Calculated properties

| Crystal | Space group | System | Theory | Remark | Effective mass of electrons [m_0] |
|---|---|---|---|---|---|
| tetragonal BaSrTi2O6 | I4mm | +2% uniaxial deformation along [100], cell otherwise fixed | PBEsol | - | 0.58 |
| cubic RbPb2O6I | Fm-3m | - | optB88-vdW | - | 0.39 |
| hexagonal Y2LuScO6 | P-6m2 | - | LDA | - | 0.90 |
| monoclinic ScAlGaN3 | Cm | - | PBEsol | - | 0.27 |
| monoclinic SnSiO4 | P2 | -4.5% uniaxial deformation along [010] | PBE | - | 0.45 |
| wurtzite AlP | P63mc | - | PBEsol | - | 0.32 |
| T2-MgAl2C2 | P-3m1 | -1.6% isotropic strain within the (11-20) plane | PBEsol | - | 0.36 |
| HfS3 | P21/m | +4.5% biaxial strain in the (001) plane, other dimensions held | LDA | doubtful | 0.69 |
| orthorhombic Li4TiO4 | Cmcm | -1% uniaxial deformation along [001] | PBE | doubtful: the k-points may have missed a band edge, or a crossing of bands | 4.72 |
| tungstenite (WS2) | P6_3/mmc | -2.25% uniaxial deformation along [11-20] | LDA (VWN) | doubtful | 0.50 |
| monoclinic InAlB2N4 | Pm | - | PBE | - | 0.32 |
| rhombohedral Cu3TeS3Cl | R3m | (10-10) plane strained biaxially by -2.4%, remaining dimensions unchanged | PBE+D3(BJ) | - | 0.61 |
| orthorhombic Hf3ZrO8 | Amm2 | +1.12% [010]/[100] shear strain | PBE | - | 0.93 |
| monoclinic GeSi2N4 | Pm | -2% isotropic strain within the (100) plane | RPBE | - | 0.44 |
| rhombohedral Ga2Al2BP5 | R3m | -3% uniaxial deformation along [11-20] | r2SCAN | - | 0.23 |
| monoclinic Rb2AgAsO4 | P2_1/m | - | PBEsol | - | 0.39 |